Q: What does r2SCAN give for a (010) film of CaAuZn2 (thickness t ≈ 10 Å (ordered-cell indices), Mg substitution at the outermost Ca sites)?
A: The calculated electronic band gap is 0.00 eV.

Task: estimate the HSE06 result for the (010) surface of Cd5SSe2Te2 (Cm) (8.8 Å film).
Answer: calculated electronic band gap 2.20 eV

Q: What does r²SCAN+SOC give for Nb5W3 (Cmmm, orthorhombic)?
A: The calculated electronic band gap is 0.00 eV.

Q: What does HSE12s+SOC give for a sheet of ScTeSe4 (C2/m, monoclinic) (number of layers: 3)?
A: The calculated electronic band gap is 0.00 eV.

Q: What does HSEsol give for BaCaO2 (Pnma, orthorhombic)?
A: The calculated electronic band gap is 4.18 eV.

Q: What does HSE06 give for HfIr2Zn (110) (Fm-3m, cubic) (8.8 Å thick)?
A: The calculated electronic band gap is 0.00 eV.

Q: What does r2SCAN give for InMnVF6 (11-20) (P312, trigonal) (11.0 Å thick) (remark: doubtful: the cells may differ in a second way, such as a distortion that only some of them made, so their differences needn't come from the stated change)?
A: The calculated electronic band gap is 1.04 eV.

Q: What does HSE06 give for the (110) surface of CaCuAs (I41md) (7.2 Å film)?
A: The calculated electronic band gap is 0.95 eV.

Task: estimate the r²SCAN+D3(BJ)-ATM result for ZnAlNO (100) (Pca21, orthorhombic) (13.7 Å thick).
Answer: calculated electronic band gap 2.18 eV

Task: estimate the r2SCAN result for ZrCu2Sn (10-10) (P63/mmc, hexagonal) (7.4 Å thick).
Answer: calculated electronic band gap 0.00 eV

Q: What does rev-vdW-DF2 give for ZrIBr2 (Cmcm, orthorhombic)?
A: The calculated electronic band gap is 0.00 eV.

Q: What does PBEsol give for a (001) film of LaPd4Sn6 (thickness t ≈ 10 Å (ordered-cell indices), Pb substitution at the outermost Sn sites)?
A: The calculated electronic band gap is 0.00 eV.

Task: estimate the HSE06 result for Bi3Se3O (0001) (P63/m, hexagonal) (15.1 Å thick).
Answer: calculated electronic band gap 0.00 eV

Q: What does LDA give for Cr2Rh3Pt4 (001) (C2/m, monoclinic) (15.3 Å thick) (remark: not the ground state)?
A: The calculated electronic band gap is 0.00 eV.

Q: What does PBEsol give for Sc2CoP (Amm2, orthorhombic)?
A: The calculated electronic band gap is 0.00 eV.

Task: estimate the HSE12s+SOC result for Si4CGe3 (100) (I-42m, tetragonal) (13.1 Å thick).
Answer: calculated electronic band gap 0.39 eV

Task: estimate the HSE06+D3 result for a sheet of Y2CI2 (P-3m1) (2 layers).
Answer: calculated electronic band gap 1.18 eV

In experiments on bulk TiRh3 (Pm-3m), the band gap is 0 eV (a metal, no gap).
Q: What does PBEsol give for TiRh3 (111) (Pm-3m, cubic) (11.0 Å thick)?
A: The calculated electronic band gap is 0.00 eV.

Q: What does r²SCAN+SOC give for LaAlSi2 (P-3m1, trigonal)?
A: The calculated electronic band gap is 0.00 eV.

Q: What does HSE06 give for YbAu2Si2 (100) (I4/mmm, tetragonal) (10.6 Å thick)?
A: The calculated electronic band gap is 0.00 eV.

Q: What does PBEsol+U+SOC give for PbMn2Br6 (C2/m, monoclinic)?
A: The calculated electronic band gap is 2.53 eV.

Task: estimate the HSE06 result for Lu4Hf3O12 (110) (P-1, triclinic) (7.8 Å thick).
Answer: calculated electronic band gap 5.16 eV

Task: estimate the PBEsol result for the (11-20) surface of CoAg3Cu2 (P3m1) (8.2 Å film).
Answer: calculated electronic band gap 0.00 eV

Task: estimate the HISS result for a sheet of W2S3Te (P2/m, monoclinic) (number of layers: 3).
Answer: calculated electronic band gap 1.51 eV

Task: estimate the HSE06 result for HfZr3Co4Ni4Zn4 (P-43m, cubic).
Answer: calculated electronic band gap 0.00 eV

Task: estimate the HSE12 result for a (100) film of Ag5Al3 (about 9 Å thick ({103} on the underlying tetragonal axes)).
Answer: calculated electronic band gap 0.00 eV

Q: What does r²SCAN+D3(BJ) give for AcCuTeO6 (P312, trigonal)?
A: The calculated electronic band gap is 1.12 eV.

Q: What does PBEsol give for the (11-20) surface of ZnGaAsS (R3m) (5.9 Å film)?
A: The calculated electronic band gap is 1.04 eV.

Q: What does HSE06 give for Mg4CuO5 (110) (I4/mmm, tetragonal) (4.2 Å thick)?
A: The calculated electronic band gap is 2.32 eV.

Task: estimate the HSE12s result for a (100) film of HfVGa (about 9 Å thick (on the ordered crystal's own axes), with Al for the outermost Ga).
Answer: calculated electronic band gap 0.00 eV

Q: What does DSH give for Y3Sc3In2N8 (P2/m, monoclinic)?
A: The calculated electronic band gap is 2.02 eV.

Q: What does HSE06 give for TaV2Ru (F-43m, cubic)?
A: The calculated electronic band gap is 0.00 eV.